Computed values

* MgMnO3 ilmenite, element: O, face: (0 0 1): r2SCAN+U energy of a vacancy of O in a face 3.10 eV
* Bi3SbTe2 (P3m1): r2SCAN+rVV10 formation energy -0.15 eV per atom
* MgO10V4 (P-1), point defect Va(V)^{0}: r2SCAN+U change of the net moment by a vacancy -5 μB
* HfMoTc (Imma), (211) slab: DFT (r2SCAN) work function 4.03 eV
* Al4O7Sr (C2/c), (111) slab: band alignment in G0W0 (on r2SCAN's bands) (remark: about 1.5 eV more on a face of like energy) ionisation energy by G0W0 8.05 eV, electron affinity by G0W0 at the most stable face 1.05 eV
* FeRh4Si2 (R-3m), (01-18) surface: DFT (r2SCAN) surface energy 2.00 J/m²
* Ge4Hf4Ni (C2/m): DFT (r2SCAN) volume 17.1 Å³ per atom
* AlCo2Fe2 (R-3m): DFT (r2SCAN) volume 11.5 Å³ per atom
* AlAsGa2Te3 (P222_1): the study of doping limits (r2SCAN, against HSE06's band edges) p-type doping limit above the valence-band top -0.19 eV, n-type doping limit below the conduction-band bottom 0.35 eV
* AgNb2Te4 (C2/m): r2SCAN+rVV10 volume 25.1 Å³ per atom
* N3Y2Zr2 (C2/m), (31-1) slab: DFT (r2SCAN) work function 2.94 eV
* CuOZr3 (Cmcm): r2SCAN+rVV10 density 7.20 g/cm³, energy above competing phases 9 meV/atom, cohesive energy 6.29 eV/atom, states at Fermi level 0.73 per eV per atom